Task: estimate the DFT-r2SCAN result for O vacancy near the amorphous Al2O3/amorphous InGa3Zn2O8 interface (4.0 Å into the amorphous InGa3Zn2O8 from interface 1, at a site bonded to 2 Ga + 1 In) (remark: one site in one model; a metastable level in HSE06; the glass itself may hold the carrier; a nearby site is lower; a lower state of another sort isn't counted; not converged with the cell's size; a lower structure may be missing; the same calculation in HSE06 missed its lab check).
Answer: thermodynamic transition level ε(+2/+1) relative to the valence band maximum of amorphous InGa3Zn2O8 1.71 eV

Q: What does HISS give for an O vacancy near the interface of amorphous HfO2 on amorphous InGa3Zn2O8 (1.0 Å into the amorphous HfO2 from interface 1, at a site bonded to 3 Hf) (remark: one site in one model; one charge is only metastable; the same calculation in HSE06 missed its lab check)?
A: The thermodynamic transition level ε(+1/0) relative to the valence band maximum of amorphous InGa3Zn2O8 is 4.61 eV.